Formula; Case; Theory; Remark; e²qQ/h for ¹⁷O [MHz]; Local spin population from Voronoi analysis [electrons]
low quartz (silica); Mg-vacancy pair (MgSi–VO), charge +1, spin 1/2, about C1 symmetry, nucleus: O with 1 Si at 1.67 Å and 1 Mg at 1.96 Å, with the most spin; r2SCAN on HSE06 geometries; HSE06, which gave the structure, may spread the hole too far; -11.0; 0.692
m-hafnium oxide; As atom occupying an O lattice site (AsO), charge 0, spin 1/2, on the O site with 3 Hf at a mean 2.08 Å, about C1 symmetry, nucleus: O with 4 Hf at 2.13 to 2.33 Å, 2.98 Å from the atom with the most spin; r2SCAN on HSE06 geometries; this charge is never the stable one; -1.05; 0.028